* thermal atomic layer deposition of copper on Cu(111) from Cu(dmap)2 and (CH3)3CNH2, dosed in that order, doses: 10 Pa for 2 s then 100 Pa for 10 s, with 5 s purges, dmap: 1-dimethylamino-2-propoxide: a mean-field microkinetic model on rev-vdW-DF2 (worse than guessing on published processes) (remark: this model missed its lab check; deposition by the precursor itself is probably false at low temperatures; the precursor already loosens a ligand as it lands; the model has no sink for the precursor's carbon, so any that stays limits growth; unlimited, CVD-like growth from an endless supply of gas) net Cu growth per cycle at 100 °C 1000 atoms/nm², net Cu growth per cycle at 200 °C 14000 atoms/nm², net Cu growth per cycle at 300 °C 130000 atoms/nm², net Cu growth per cycle at 400 °C 120000 atoms/nm²